[r2SCAN+SOC] SrMg2InSn(100) (space group I4mm, tetragonal), t_film = 4.7 Å: density of states within about 0.2 eV of the Fermi level = 0.495 states/eV per atom
[DFT (r2SCAN)] Hf5Zr2N2 (space group C2/m), (010) surface, 8.8 Å film: density of states within about 0.2 eV of the Fermi level = 0.758 states/eV per atom
[DFT (r2SCAN)] Mg4IrRhGe2(11-20) (space group P-6m2, hexagonal), t_film = 8.5 Å (remark: doubtful): density of states within about 0.2 eV of the Fermi level = 0.371 states/eV per atom
[HISS] HfCu2In, (110)-cut slab, roughly 9 Å in thickness, outermost Cu sites occupied by Au: density of states within about 0.2 eV of the Fermi level = 0.380 states/eV per atom
[HSE12s] VCo3Ga2 (space group P4/mmm), (110) surface, 7.6 Å film: density of states within about 0.2 eV of the Fermi level = 0.372 states/eV per atom
[v2-sregTM] TaPt2S2Se4 (space group Cm, monoclinic): density of states within about 0.2 eV of the Fermi level = 0.448 states/eV per atom
[DFT-PBEsol] AgSnCrSe3(110) (space group Cmcm, orthorhombic), t_film = 10.8 Å: density of states within about 0.2 eV of the Fermi level = 0.254 states/eV per atom, spin polarisation near the Fermi level = 82.03 %, largest spin moment on one atom = 2.937 μB
[hybrid DFT (HSE06)] Mg4AgCu(100) (space group I422, tetragonal), t_film = 13.0 Å: density of states within about 0.2 eV of the Fermi level = 0.387 states/eV per atom